Calculated properties

When Au2PRbSe4(010) surface (I222, orthorhombic) (12.0 Å thick) is calculated with TM, the electron affinity is 3.48 eV.
We ran r²SCAN on Br substituting for S in Sc4As2SeS (P2/m) (1 in 4) and found that its substitution energy is 1.78 eV.
We ran vdW-DF-C09 on Ba2Cu2HfS5(010) surface (C2/m, monoclinic) (7.8 Å thick) and found that its electron affinity is 2.58 eV.
We ran r²SCAN on a neutral silicon-on-ruthenium antisite defect in Ge2Ru3Sc3Si (P-62m, hexagonal) (calculated in a cell of 27 atoms) and found that its density of states within about 0.4 eV of the Fermi level is 0.355 states/eV per atom.